Calculated properties

GGA-PBE gives the (100) surface of orthorhombic Ru₃Pt in Imm2 (4.1 Å thick layer) (remark: doubtful: it includes the strain energy of another functional's geometry) a surface energy σ of 2.73 J/m^2. GGA-PBEsol gives the (010) surface of CuBiS2 in Pnma (5.8 Å film) a surface energy σ of 0.46 J/m^2. optB88-vdW gives the (100) surface of orthorhombic SrCaH₄ in Pmn2₁ (9.3 Å thick layer) (remark: doubtful: it includes the strain energy of another functional's geometry) a surface energy σ of 0.74 J/m^2. GGA-PBEsol gives the (110) surface of YPtZn in I4mm (12.4 Å film) a surface energy σ of 0.96 J/m^2. GGA-PBEsol gives the (110) surface of monoclinic Sc₄InN₅ in C2/m (12.1 Å thick layer) a surface energy σ of 2.65 J/m^2. PET-OMat-S (machine-learned potential) gives the (100) surface of γ-TaNO (18.6 Å thick layer) a surface energy σ of 1.04 J/m^2. As measured, Bi (phase not stated) has a mean surface energy of 0.5 J/m² (513 K). DFT-LDA predicts that the (11-20) surface of rhombohedral Bi in R-3m (9.2 Å film) (remark: doubtful: it includes the strain energy of another functional's geometry) has a surface energy σ of 0.48 J/m^2. Experiment gives TiO2 (rutile, P42/mnm) a mean surface energy of 2.2 J/m² (anhydrous surface). r2SCAN meta-GGA predicts that the (001) surface of rutile (TiO₂) (7.4 Å thick layer) (remark: doubtful: it includes the strain energy of another functional's geometry) has a surface energy σ of 1.94 J/m^2. DFT-LDA predicts that the (001) surface of monoclinic TiVSi₄ in P2/c (8.7 Å thick layer) has a surface energy σ of 2.30 J/m^2. MACE-MPA-0+D3(BJ) (machine-learned potential) gives the (110) surface of anatase HfO₂ (7.1 Å thick layer) a surface energy σ of 1.98 J/m^2. GGA-PBEsol predicts that the (110) surface of tetragonal GaSnTe₂ in P4/mmm (15.2 Å thick layer) has a surface energy σ of 0.23 J/m^2. DFT-LDA predicts that the (101) surface of tetragonal Ni₂B in I4/mcm (8.0 Å thick layer) (remark: doubtful: it includes the strain energy of another functional's geometry) has a surface energy σ of 2.88 J/m^2. GGA-PBE predicts that the (100) surface of orthorhombic ZnSiN₂ (5.3 Å thick layer) has a surface energy σ of 1.59 J/m^2. GGA-PBEsol predicts that the (010) surface of Pt2GeSi in Pmc21 (12.0 Å film) has a surface energy σ of 1.95 J/m^2. GGA-PBEsol gives the (112̄0) surface of trigonal Ga₃PAsSb in P3m1 (6.1 Å thick layer) a surface energy σ of 0.64 J/m^2. GGA-PBEsol predicts that the (100) surface of Pd2GeSi in Pmn21 (5.2 Å film) (remark: doubtful: it includes the strain energy of another functional's geometry) has a surface energy σ of 1.40 J/m^2.